ZrPd6Sb [P4/mmm]
functional: PET-OMAD-S (machine-learned potential)
formation enthalpy: -0.63 eV/atom

K2Sn2Se5O [P1, #1]
functional: optB88-vdW
remark: doubtful: it includes the strain energy of another functional's geometry
formation enthalpy: -0.77 eV/atom

Mo3IrPt2 [P4/mmm, #123]
functional: PET-OMat-S (machine-learned potential)
formation enthalpy: -0.30 eV/atom

BaSrFe2O6 [Fm-3m]
functional: LDA
formation enthalpy: -2.34 eV/atom

Ca2AuNi2 [Immm]
functional: r2SCAN+rVV10
formation enthalpy: -0.32 eV/atom

Y4AgAl3 [Pmmm, #47]
functional: HSE
formation enthalpy: -0.46 eV/atom

Sc2AlGaN4 [R3m, #160]
functional: GGA-PBEsol
formation enthalpy: -1.36 eV/atom

NaCdAs [F-43m, #216]
functional: LDA
formation enthalpy: -0.34 eV/atom

Ti2TaMo3 [Cmmm, #65]
functional: GGA-PBEsol
formation enthalpy: -0.09 eV/atom

MoVS2Se2 [P3m1, #156]
functional: LDA
formation enthalpy: -0.92 eV/atom

CsK2Au3Bi2 [R-3m, #166]
functional: r2SCAN+SOC
formation enthalpy: -0.44 eV/atom

TiIrCuAl6 [P4mm, #99]
functional: PET-OMat-S (machine-learned potential)
formation enthalpy: -0.26 eV/atom

ScGa2AlN4 [Pmm2, #25]
functional: r2SCAN+D3(BJ)
formation enthalpy: -1.18 eV/atom

BiSbV2O8 [P2, #3]
functional: LAK
remark: doubtful: it includes the strain energy of another functional's geometry
formation enthalpy: -2.16 eV/atom

RbNaTeBr4Cl2 [C2, #5]
functional: HSE
formation enthalpy: -1.14 eV/atom

In2GaAlSb2P2 [P1, #1]
functional: WC
remark: doubtful: it includes the strain energy of another functional's geometry
formation enthalpy: -0.21 eV/atom

AlTe (aluminum monotelluride) [C2/m, #12]
functional: r2SCAN+rVV10
remark: doubtful: it includes the strain energy of another functional's geometry
formation enthalpy: -0.44 eV/atom

ZrTiZn10 [C2/m, #12]
functional: GGA-PBEsol
formation enthalpy: -0.15 eV/atom

In3AlN3Sb [Cm]
functional: SCAN
remark: doubtful: it includes the strain energy of another functional's geometry
formation enthalpy: -0.11 eV/atom

CrCu4In [F-43m, #216]
functional: GAM
formation enthalpy: 0.00 eV/atom

MgAsTe [Pmn21, #31]
functional: r2SCAN+rVV10
remark: doubtful: it includes the strain energy of another functional's geometry
formation enthalpy: -0.39 eV/atom

Ca3Hf2O7 [I4/mmm, #139]
functional: HSE
formation enthalpy: -3.24 eV/atom

W2CuNi [P4/mmm]
functional: PET-OMat-S (machine-learned potential)
formation enthalpy: 0.24 eV/atom

TiZn3 [P63/mmc]
functional: r²SCAN
formation enthalpy: -0.22 eV/atom

Al3BSbAs3 [Amm2, #38]
functional: SevenNet-0 (machine-learned potential)
formation enthalpy: -0.20 eV/atom

TiRuCoP2 [I-4m2, #119]
functional: r2SCAN+rVV10
formation enthalpy: -0.70 eV/atom

BaSrCa4P4 [C2/m]
functional: mBEEF
formation enthalpy: -1.31 eV/atom

Nb2PtPd [P4/mmm, #123]
functional: rSCAN
formation enthalpy: -0.51 eV/atom

AgScSnS4 [Imma, #74]
functional: GGA-PBEsol
formation enthalpy: -0.93 eV/atom

A15 Mo3Pt [Pm-3n, #223]
functional: GGA-PBEsol
formation enthalpy: -0.12 eV/atom

MgLu3O [Pm-3m, #221]
functional: HSE
formation enthalpy: -1.14 eV/atom

PoSe2 [C2/m, #12]
functional: SG4
remark: doubtful: it includes the strain energy of another functional's geometry
formation enthalpy: -0.03 eV/atom